formula	symmetry	case	theory	remark	result
the reaction IrH* + H* → Ir* + H2* on Ir(111)	-	-	harmonic transition-state theory on RPBE//rev-vdW-DF2	probably too high; no saddle, and the path may rise further	log10 of the forward rate constant in site⁻¹ s⁻¹ at 200 °C and unit coverages 6.2; log10 of the forward rate constant in site⁻¹ s⁻¹ at 300 °C and unit coverages 7.9; log10 of the forward rate constant in site⁻¹ s⁻¹ at 400 °C and unit coverages 9.1; lg(k$_{rev}$/s⁻¹) at 300 °C, site-normalised, unit coverages 12.4
gaseous TeO2F2	-	name: difluorodioxotellurium	ωB97M-V//ωB97X-D3(BJ)	-	O 2p character of the excess-electron orbital in the relaxed anion 40 %; F 2p character of the excess-electron orbital in the relaxed anion 20 %; Te 5s character of the excess-electron orbital in the relaxed anion 19 %; Te 5p character of the excess-electron orbital in the relaxed anion 16 %; proportion of the added electron's orbital lying outside the occupied shells of the free atoms at the optimized anion geometry 5 %; r.m.s. radius of the attached electron's orbital in the geometry-optimised anion 1.9 Å
Cl on the Al site at the coincidence interface between Al$_3$Sc(111) and N-terminated TaN(0001) in the WC structure	-	0.87 nm² of interface per solute atom, surface cell ratio 1:4, relative rotation 0°, residual TaN strain -1.6% / -1.6%	RPBE	the same calculation in r2SCAN missed its lab check; an idealized interface, with no sites tried inside the TaN; the fracture surfaces are metastable; the conductor would break within itself first	Rice-Wang strengthening energy per solute atom (positive = strengthening, negative = embrittling), solute remaining on the TaN surface -2.74 eV
slab model of the monoclinic HfO$_2$ (110) surface (P21/c, free-standing, 8 cation layers)	-	1 HCl(ads) per side per cell, cell area 38 Å²	one-shot HSE06 on r²SCAN+rVV10 orbitals and geometries	this method missed its lab check; sensitive to the arrangement of H; the k-mesh can miss a band edge	ionization energy from the bulk VBM averaged over both surfaces 8.92 eV
cubic In$_2$O$_3$	-	Pb at the In position, ground-state configuration in each charge state	r2SCAN meta-GGA	not checked against measurements	trace of the relaxation volume tensor for q = +1, E$_F$ at the VBM 3.5 Å^3; relaxation volume for q = +1, E$_F$ at the CBM 8.9 Å^3; minimum dE_f/dε over defect orientations for biaxial tensile strain in the (001) plane, q = +1, E$_F$ at the VBM -37 meV/%; upper bound over defect orientations of the formation energy change per unit tensile biaxial strain in the (001) plane, charge +1, Fermi level at VBM -36 meV/%; strain derivative of the defect formation energy for uniaxial stress along [110] (tensile strain positive), charge state +1, E$_F$ at the VBM, minimum over defect orientations -17 meV/%; formation energy change per unit tensile strain under [110] uniaxial stress, highest value over orientations, q = +1, E$_F$ at the valence band maximum -9 meV/%
reaction RuO4* → RuO3* + O* on Al-terminated RuAl(100) precovered with 16.7 O per nm²	-	1.07 nm² surface supercell	r²SCAN+rVV10//rev-vdW-DF2	the same calculation in rev-vdW-DF2 missed its lab check on clean surfaces' barriers; the layer has a lower arrangement that the search missed; the surface itself rearranges; may include the slab's own magnetism; the layer rearranges into a lower form than its reference; a reactant or product has no intact minimum	transition-state energy relative to the gas-phase reactant -4.46 eV
Si	-	substitutional In, dopant-favourable growth limit, (Δμ_In, Δμ_Si) = (0, 0) eV with respect to the elements	r²SCAN with HSE06 band edges	not checked against measurements	energy of formation for net charge 0 with the electron chemical potential at the VBM 1.78 eV; energy of formation for net charge -1 with the electron chemical potential at the VBM 2.01 eV; defect formation energy E^f for a mid-gap Fermi level 1.44 eV
Ta	Im-3m, No. 229	C interstitial, most favorable position, C 6-fold coordinated by Ta	r2SCAN meta-GGA	rough, from a coarse k-mesh	relaxation volume ΔV$_{rel}$ 8.5 Å^3